Simulation summary

Crystal	Symmetry	System	Functional	Remark	Result
amorphous In-Ga-Zn oxide (In:Ga:Zn = 1:3:6)	-	Ga atom (neighbours O at 1.85, 1.89, 1.89 and 1.91 Å; nearest metal Ga at 2.95 Å), defect-free, quenched sample 6	HSE06 ΔSCF on r2SCAN geometries	not checked against measurements; a learned potential made the glass	XPS chemical shift ΔEb of the Ga 2p level relative to its mean in the defect-free film 0.41 eV
amorphous In-Ga oxide (In:Ga = 2:1)	-	Ga atom (neighbours O at 1.83, 1.86, 1.88, 1.98 and 2.28 Å; nearest metal Ga at 2.88 Å; 2.76 Å from the defect) at interstitial H (charge +1; as a hydroxyl; nearest metals Ga at 2.4 Å, In at 2.6 Å, Ga at 2.7 Å, In at 2.7 Å and Ga at 2.8 Å)	r2SCAN ΔSCF	not checked against measurements; a learned potential made the glass; without the cell's charged background, about 0.2 eV higher per unit of positive charge	XPS chemical shift ΔEb of the Ga 2p level relative to its mean in the defect-free film 0.32 eV
non-crystalline Al2O3 on the (-201) plane of beta-phase Ga2O3	-	Ga atom (bonded to 1 H at 1.57 Å and 3 O at 1.88 to 1.93 Å; bonded to the added H; 0.2 Å into the β-Ga2O3 from the interface) at interstitial H (charge -1; 1.1 Å into the amorphous Al2O3 from the interface) in a stack	r2SCAN ΔSCF on HSE06 geometries	atoms' shifts narrowly missed their lab check; one small model of the interface; the glass has partly ordered	ΔEB(Ga 2p) relative to the same atom in the defect-free system -1.19 eV
amorphous Ga-Zn oxide (Ga:Zn = 5:1)	-	Ga atom (with a share of the trapped electrons; neighbours O at 1.86, 1.91 and 1.93 Å; nearest metal Ga at 2.54 Å; 3.04 Å from the defect) at interstitial H (charge -1; as a hydroxyl; nearest metals Ga at 2.3 Å, Ga at 2.3 Å, Zn at 3.0 Å, Ga at 3.0 Å and Ga at 3.1 Å)	HSE06 ΔSCF on r2SCAN geometries	not checked against measurements; a learned potential made the glass; the structure isn't a minimum in HSE06; metals trap two of the electrons; without the cell's charged background, about 0.2 eV higher per unit of positive charge	XPS chemical shift ΔEb of the Ga 2p level relative to its mean in the defect-free film -0.57 eV
amorphous gallium zinc oxide with an atomic Ga:Zn ratio of 1:1	-	Ga atom (neighbours O at 1.79, 1.83, 1.86 and 1.86 Å; nearest metal Ga at 3.11 Å), defect-free quenched configuration #6	r2SCAN ΔSCF	not checked against measurements; a learned potential made the glass	XPS chemical shift ΔEb of the Ga 2p level relative to its mean in the defect-free film -0.21 eV
amorphous gallium zinc oxide with an atomic Ga:Zn ratio of 2:1	-	Ga atom (neighbours O at 1.86, 1.90, 1.95 and 2.27 Å; H at 1.55 Å; nearest metal Ga at 2.86 Å; 1.55 Å from the defect) at an O vacancy holding one H (charge +1; as H on metal; the missing O was bonded to 2 Ga and 1 Zn; nearest metals Ga at 1.7 Å, Zn at 3.0 Å, Ga at 3.0 Å, Ga at 3.2 Å and Ga at 3.5 Å)	HSE06 ΔSCF on r2SCAN geometries	not checked against measurements; a learned potential made the glass; includes a lasting rearrangement of the glass; without the cell's charged background, about 0.2 eV higher per unit of positive charge	XPS chemical shift ΔEb of the Ga 2p level relative to its mean in the defect-free film -0.27 eV
SiO2/Al0.25Ga0.75N (polar faces)	-	Ga atom (bonded to 1 O at 1.90 Å and 3 N at 1.91 to 1.94 Å; bonded to the added O; 1.4 Å into the Al0.25Ga0.75N from the interface at the N face (000-1) of Al0.25Ga0.75N) at an N dangling bond (backed by two Ga and one Al) with O in place of the N (charge 0; 1.1 Å into the Al0.25Ga0.75N from the interface at the N face (000-1) of Al0.25Ga0.75N) in a stack	PBEsol ΔSCF on HSE06 geometries	atoms' shifts narrowly missed their lab check; one small model of the interface	Ga 2p binding energy minus its average over interior sites of the Al0.25Ga0.75N without the defect 0.56 eV; initial-state component of the Ga 2p binding-energy shift, referenced to the average peak position inside the pristine Al0.25Ga0.75N 0.29 eV; total Ga 2p BE shift minus its initial-state part (ref. mean line inside defect-free Al0.25Ga0.75N) 0.27 eV
amorphous In-Ga-Zn-O (In:Ga:Zn = 1:4:1)	-	Ga atom (neighbours O at 1.86, 1.86, 1.86 and 1.87 Å; nearest metal Ga at 2.86 Å; 2.34 Å from the defect) at an O vacancy (charge +2; the missing O was bonded to 1 In and 3 Ga; nearest metals Ga at 2.1 Å, Ga at 2.2 Å, Ga at 2.3 Å, In at 2.5 Å and Ga at 3.1 Å)	LAK ΔSCF on r2SCAN geometries	not checked against measurements; a learned potential made the glass; includes a lasting rearrangement of the glass; without the cell's charged background, about 0.2 eV higher per unit of positive charge	XPS chemical shift ΔEb of the Ga 2p level relative to its mean in the defect-free film 0.45 eV
ordered Hf0.5Zr0.5O2	#7	nearest-neighbor Ga(Hf)–La(Hf) pair, polar orthorhombic phase, Hf and Zr in alternate (001) planes, charge -2, atom: Ga with 5 O at 1.91 to 2.29 Å, part of the defect	HSE06 ΔSCF on r2SCAN geometries	such values missed their lab check, which had only other elements	ΔEB(Ga 2p) relative to Ga_Hf (q = -1) -0.08 eV
Si3N4/GaN (polar faces)	-	Ga atom (bonded to 3 N at 1.96 to 2.09 Å and 1 Ga at 2.65 Å; 1.8 Å from the defect's centre; 6.2 Å into the GaN from the interface at the Ga face (0001) of GaN) at an N vacancy (charge -1; 6.0 Å into the GaN from the interface at the N face (000-1) of GaN) in a stack	PBEsol ΔSCF on HSE06 geometries	atoms' shifts narrowly missed their lab check; one small model of the interface	ΔEB(Ga 2p) relative to the same atom in the defect-free system -0.77 eV; Ga 2p binding-energy shift excluding final-state screening, vs. the same atom with no defect -0.29 eV; final-state relaxation contribution to the Ga 2p BE shift vs. the same atom with no defect -0.48 eV
amorphous In-Ga-Zn-O (In:Ga:Zn = 2:1:1)	-	Ga atom (with a share of the trapped electrons; neighbours O at 1.87, 1.95 and 1.96 Å; nearest metal In at 2.66 Å; 1.62 Å from the defect) at an O vacancy with one H 2.3 Å away (charge -1; as H on metal; the missing O was bonded to 1 In, 1 Ga and 1 Zn; the metals nearest to the vacant site are Ga at 1.6 Å, In at 1.8 Å, Zn at 2.6 Å, Zn at 2.9 Å and Ga at 3.4 Å)	r2SCAN ΔSCF	not checked against measurements; a learned potential made the glass; metals trap two of the electrons, and in HSE06 such forms are almost never as stable as charge +1; without the cell's charged background, about 0.2 eV higher per unit of positive charge	XPS chemical shift ΔEb of the Ga 2p level relative to its mean in the defect-free film -0.45 eV
GaN(1-100)–SiO2 interface structure	-	Ga atom (bonded to 3 N at 1.87 to 1.89 Å; 0.0 Å from the defect's centre; 1.0 Å into the GaN from the interface) at a Ga dangling bond (backed by three N) (charge +1; 1.0 Å into the GaN from the interface) in a stack	PBEsol ΔSCF on HSE06 geometries	atoms' shifts narrowly missed their lab check; one small model of the interface	Ga 2p binding energy minus its average over interior sites of the GaN without the defect 1.53 eV; initial-state component of the Ga 2p binding-energy shift, referenced to the average peak position inside the pristine GaN 1.55 eV; total Ga 2p BE shift minus its initial-state part (ref. mean line inside defect-free GaN) -0.02 eV
amorphous In-Ga-Zn-O (In:Ga:Zn = 2:3:1)	-	Ga atom (neighbours O at 1.80, 1.85, 1.88 and 1.90 Å; nearest metal Ga at 3.18 Å), defect-free quenched configuration #5	r2SCAN ΔSCF	not checked against measurements; a learned potential made the glass	XPS chemical shift ΔEb of the Ga 2p level relative to its mean in the defect-free film -0.17 eV
amorphous In-Ga-Zn-O (In:Ga:Zn = 1:3:2)	-	Ga atom (neighbours O at 1.83, 1.83 and 1.94 Å; H at 1.55 Å; nearest metal Zn at 2.78 Å; 1.55 Å from the defect) at interstitial H (charge -1; as H on metal; nearest metals Ga at 1.6 Å, Zn at 2.3 Å, Zn at 2.4 Å, Ga at 2.7 Å and Zn at 3.1 Å)	HSE06 ΔSCF on r2SCAN geometries	not checked against measurements; a learned potential made the glass; usually not the lowest form at this charge; without the cell's charged background, about 0.2 eV higher per unit of positive charge	XPS chemical shift ΔEb of the Ga 2p level relative to its mean in the defect-free film -0.14 eV
GaN	-	nearest-neighbor Be(Ga)–O(N) pair, charge 0, atom: Ga with 3 N at 1.92 to 1.94 Å and 1 O at 1.95 Å, 2.0 Å from the defect	PBEsol ΔSCF on r2SCAN geometries	such values missed their lab check, which had only other elements	Ga 2p core-level shift relative to the perfect crystal 0.34 eV
amorphous gallium zinc oxide with an atomic Ga:Zn ratio of 1:2	-	Ga atom (with a share of the trapped electrons; neighbours O at 1.90, 1.93 and 1.98 Å; nearest metal Zn at 2.46 Å; 1.5 Å from the defect) at an O vacancy (charge 0; the missing O was bonded to 1 Ga and 2 Zn; nearest metals Ga at 1.5 Å, Zn at 1.5 Å, Zn at 1.9 Å, Ga at 3.0 Å and Zn at 3.3 Å)	HSE06 ΔSCF on r2SCAN geometries	not checked against measurements; a learned potential made the glass	XPS chemical shift ΔEb of the Ga 2p level relative to its mean in the defect-free film -0.52 eV
amorphous In-Ga-Zn oxide (In:Ga:Zn = 4:1:1)	-	Ga atom (with a share of the trapped electrons; neighbours O at 1.86, 1.91 and 1.96 Å; nearest metal In at 2.78 Å; 4.8 Å from the defect) at an O vacancy holding one H (charge -1; as H on metal; the missing O was bonded to 3 In; nearest metals In at 2.0 Å, In at 2.1 Å, In at 2.3 Å, In at 3.1 Å and In at 3.3 Å)	LAK ΔSCF on r2SCAN geometries	not checked against measurements; a learned potential made the glass; metals trap two of the electrons, and in HSE06 such forms are almost never as stable as charge +1; includes a lasting rearrangement of the glass; without the cell's charged background, about 0.2 eV higher per unit of positive charge	XPS chemical shift ΔEb of the Ga 2p level relative to its mean in the defect-free film -0.24 eV
amorphous indium gallium oxide with an atomic In:Ga ratio of 1:2	-	Ga atom (neighbours O at 1.79, 1.82 and 1.84 Å; H at 1.63 Å; nearest metal In at 3.06 Å; 1.63 Å from the defect) at interstitial H (charge -1; as H on metal; nearest metals Ga at 1.6 Å, In at 1.9 Å, Ga at 2.9 Å, Ga at 3.3 Å and In at 3.6 Å)	LAK ΔSCF on r2SCAN geometries	not checked against measurements; a learned potential made the glass; usually not the lowest form at this charge; without the cell's charged background, about 0.2 eV higher per unit of positive charge	XPS chemical shift ΔEb of the Ga 2p level relative to its mean in the defect-free film -0.59 eV
amorphous In-Ga-Zn-O (In:Ga:Zn = 3:1:1)	-	Ga atom (with a share of the trapped electrons; neighbours O at 1.90, 1.91, 2.09 and 2.21 Å; nearest metal In at 2.65 Å; 1.59 Å from the defect) at an O vacancy (charge 0; the missing O was bonded to 1 In and 2 Ga; nearest metals In at 1.5 Å, Ga at 1.6 Å, Ga at 2.4 Å, Zn at 2.7 Å and In at 3.4 Å)	HSE06 ΔSCF on r2SCAN geometries	not checked against measurements; a learned potential made the glass	XPS chemical shift ΔEb of the Ga 2p level relative to its mean in the defect-free film 0.15 eV
4H-CSi	-	nearest-neighbor Ga(Si)–S(C) pair, 4H polytype, charge +1, on the Si site with 4 C at 1.89 to 1.90 Å and the C site with 4 Si at 1.89 Å, atom: Ga with 3 C at 1.94 to 1.95 Å and 1 S at 2.27 Å, part of the defect	r2SCAN ΔSCF	such values missed their lab check, which had only other elements	ΔEB(Ga 2p) relative to Ga_Si (q = -1) 1.40 eV; Ga 2p BE shift due to initial-state effects, relative to the Ga-on-Si defect at q = -1 1.43 eV; final-state screening term in ΔEB(Ga 2p) relative to Ga_Si(q = -1) -0.03 eV
amorphous indium gallium oxide with an atomic In:Ga ratio of 1:1	-	Ga atom (with a share of the trapped electrons; neighbours O at 1.87, 1.95 and 1.96 Å; nearest metal In at 3.06 Å; 1.57 Å from the defect) at an O vacancy (charge 0; the missing O was bonded to 3 In and 1 Ga; nearest metals Ga at 1.6 Å, In at 2.1 Å, In at 2.3 Å, In at 2.6 Å and In at 3.2 Å)	r2SCAN ΔSCF	not checked against measurements; a learned potential made the glass	XPS chemical shift ΔEb of the Ga 2p level relative to its mean in the defect-free film -0.80 eV
amorphous In-Ga oxide (In:Ga = 1:5)	-	Ga atom (with a share of the trapped electrons; neighbours O at 1.90, 1.90 and 1.94 Å; nearest metal Ga at 2.65 Å; 1.55 Å from the defect) at an O vacancy (charge 0; the missing O was bonded to 3 Ga; nearest metals Ga at 1.5 Å, Ga at 1.6 Å, Ga at 2.1 Å, Ga at 3.3 Å and Ga at 3.4 Å)	LAK ΔSCF on r2SCAN geometries	not checked against measurements; a learned potential made the glass	XPS chemical shift ΔEb of the Ga 2p level relative to its mean in the defect-free film -0.19 eV
amorphous SiO2/amorphous InGaZnO4 heterostructure	-	Ga atom (bonded to 3 O at 1.80 to 1.83 Å and 1 F at 1.91 Å; bonded to the added F; 5.8 Å into the amorphous InGaZnO4 from the interface) at an O vacancy with added F (charge +1; 6.4 Å into the amorphous InGaZnO4 from the interface) in a stack	PBEsol ΔSCF on HSE06 geometries	atoms' shifts narrowly missed their lab check; one small model of the interface	ΔEB(Ga 2p) relative to the same atom in the defect-free system 0.81 eV; Ga 2p binding-energy shift excluding final-state screening, vs. the same atom with no defect 0.70 eV; final-state relaxation contribution to the Ga 2p BE shift vs. the same atom with no defect 0.11 eV
amorphous indium gallium oxide with an atomic In:Ga ratio of 3:1	-	Ga atom (with a share of the trapped electrons; neighbours O at 1.84, 1.90 and 1.99 Å; nearest metal In at 2.82 Å; 1.6 Å from the defect) at an O vacancy with one H 2.3 Å away (charge -1; as H on metal; the missing O was bonded to 4 In; the metals nearest to the vacant site are Ga at 1.6 Å, In at 2.2 Å, In at 2.3 Å, In at 2.6 Å and In at 3.7 Å)	r2SCAN ΔSCF	not checked against measurements; a learned potential made the glass; it may ionize in a larger cell; metals trap two of the electrons, and in HSE06 such forms are almost never as stable as charge +1; without the cell's charged background, about 0.2 eV higher per unit of positive charge	XPS chemical shift ΔEb of the Ga 2p level relative to its mean in the defect-free film -0.51 eV